When an Au-for-Fe substitution (Au_Fe) in full-Heusler MnFe₂Si (1 in 16) is calculated with SevenNet-0 (machine-learned potential), the substitution energy E_sub is 2.29 eV. When a neutral O interstitial in Ca5Mg in P4/mmm (24-atom cell) is calculated with HSE12s, the electronic DOS in a window of about ±0.4 eV centered on the Fermi energy is 0.839 states/eV per atom. When Hf2RuSi2 in P4/mbm is calculated with MACE-MPA-0 (machine-learned potential), the ΔH_f is -0.87 eV/atom. When a Cd-for-Tl substitution (Cd_Tl) (6-fold site) in Nb₂Tl₅S₄Br₉ in No. 12 (1 in 10) is calculated with r²SCAN, the substitution energy E_sub is 1.37 eV. When NiAg₇Al₈ in No. 221 is calculated with HSE, the electronic DOS in a window of about ±0.4 eV centered on the Fermi energy is 0.348 states/eV per atom and the Γ-point frequency of the computational cell's topmost phonon branch is 284.8 cm^-1. When a (0 0 1)-oriented surface of VB₃ in No. 12 (11.0 Å film) is calculated with LDA, the work function Φ is 4.65 eV. We ran r2SCAN+rVV10 on a neutral Hf vacancy (site 2 of 2) in Hf4C2SiGe in P-6m2 (32-atom cell) and found that its electronic DOS in a window of about ±0.4 eV centered on the Fermi energy is 0.287 states/eV per atom. When PdPtSi₂ in No. 31 is calculated with r2SCAN+rVV10+SOC, the electronic DOS in a window of about ±0.4 eV centered on the Fermi energy is 0.252 states/eV per atom and the ΔH_mix relative to PtSi (Pnma) and PdSi (Pnma) is -13.30 meV/atom. We ran r2SCAN+D3(BJ)-ATM on Zr₃S₂Te₄ in No. 156 and found that its electronic DOS in a window of about ±0.4 eV centered on the Fermi energy is 0.227 states/eV per atom. We ran PET-MAD-S 1.6 (machine-learned potential) on a neutral Pd-site vacancy (V_Pd) (12-fold site) in ZrPd₅Ga in No. 123 (28-atom cell, from the pure elements) and found that its formation enthalpy is 1.95 eV. We ran HSE on an In-for-Cd substitution (In_Cd) (site 2 of 3) in Cd₃ZnSe₂Te₂ in No. 6 (1 in 12) and found that its computed widest band gap in the vicinity of the Fermi level is 0.954 eV and its computed ε(lowest unoccupied) − ε(highest occupied) is 0.000 eV. We ran HISS on a (1 1 0)-oriented surface of V₃PN in No. 63 (5.9 Å film) and found that its computed bandgap is 0.00 eV. In the lab, bulk V3PN (filled Re3B type, Cmcm) shows a band gap of 0 eV (a metal, no gap). We ran r²SCAN on a Sc-for-Ta substitution (Sc_Ta) in TaTe₄ in No. 15 (1 in 6) (remark: doubtful) and found that its substitution energy E_sub is -2.19 eV. We ran r2SCAN+rVV10 on a sheet of 1T-PdSe2 in P-3m1 (1 layer) and found that its electron affinity χ is 4.90 eV. Measurements on PdSe2 (Pbca) find an electron affinity of 4.35 eV (nanostructure, 10.5 nm thick nanosheet). When LiAg₃Pb₄Te₄F₄ in No. 121 is calculated with HSE, the ΔH_f is -1.15 eV/atom. We ran r²SCAN on the (010) surface of MnSbS2Cl in Pnma (3.8 Å film) (remark: not the ground state) and found that its magnetic moment per atom is 1.00 μB per atom. When Ag₂In₂Se₃S in No. 7 is calculated with WC (remark: doubtful: it includes the strain energy of another functional's geometry), the ΔH_f is -0.37 eV/atom. When a neutral Fe-on-Rh antisite (Fe_Rh) in Fe₇Rh in No. 229 (32-atom cell) is calculated with OFR2, the electronic DOS in a window of about ±0.4 eV centered on the Fermi energy is 0.951 states/eV per atom, the spin polarisation near the Fermi level is -8.84 %, the total spin magnetic moment of the cell is 76.21 μ_B and the largest local spin magnetic moment μ_spin is 2.664 μ_B. When a Cs-for-Rb substitution (Cs_Rb) in Rb₂HfF₆ in No. 164 (1 in 6) is calculated with WC (remark: doubtful: it includes the strain energy of another functional's geometry), the substitution energy E_sub is -0.07 eV. When a Ru-for-Rh substitution (Ru_Rh) in TaMn₄Rh in No. 216 (1 in 4) is calculated with GGA-PBEsol, the substitution energy E_sub is 0.15 eV. We ran BEEF-vdW on Cu₅Al₄ in No. 139 and found that its electronic DOS in a window of about ±0.4 eV centered on the Fermi energy is 0.306 states/eV per atom. We ran HSE on a (112̄0)-oriented surface of Hf₃RhS₆ in No. 148 (12.1 Å film) and found that its computed bandgap is 0.00 eV. When a (0 1 0)-oriented surface of Cd₃Zn₂S₃Te₂ in No. 8 (4.2 Å film) is calculated with AM05, the electron affinity χ is 3.10 eV. When K2TaNbO6 in Fm-3m is calculated with GGA-PBEsol, the computed bandgap is 1.77 eV. Measurements on KTa0.5Nb0.5O3 (alloy) find a band gap of 3.6 eV. When NbMo₃Se₆Te₂ in No. 1 is calculated with HSE06+D3(BJ) (remark: doubtful: the cell isn't fully relaxed), the electronic DOS in a window of about ±0.4 eV centered on the Fermi energy is 0.233 states/eV per atom. When a neutral Pt vacancy (next to 1 Fe, 7 Ni and 4 Pt) in FePt6Ni5 in Cmmm (36-atom cell, from the pure elements) is calculated with HSE (remark: doubtful: it includes the strain energy of another functional's geometry), the formation enthalpy is 1.92 eV. When a (112̄0)-oriented surface of InAl₃Sb₄ in No. 160 (11.1 Å film) is calculated with N12, the IP is 4.45 eV. We ran r2SCAN+D3(BJ) on an O-for-N substitution (O_N) (site 3 of 7) in Y₂Sc₃In₂N₇ in No. 160 (1 in 21) (remark: doubtful) and found that its substitution energy E_sub is -2.84 eV. We ran GGA-PBEsol on Mg₇Pd₂Ag in No. 156 and found that its ΔH_f is -0.28 eV/atom. We ran GGA-PBEsol on a (0 1 0)-oriented surface of LiSbS in No. 11 (10.9 Å film) and found that its work function Φ is 4.22 eV. When a C-for-B substitution (C_B) in Co₂₁Ga₂B₆ in No. 225 (1 in 6) is calculated with PET-OMat-S (machine-learned potential), the substitution energy E_sub is 1.05 eV. When a neutral Xe interstitial defect (Xeᵢ) in CsTe₂O₆ in No. 227 (36-atom cell) is calculated with r²SCAN (remark: doubtful: the cells may differ in a second way, such as a distortion that only some of them made, so their differences needn't come from the stated change), the electronic DOS in a window of about ±0.4 eV centered on the Fermi energy is 0.011 states/eV per atom.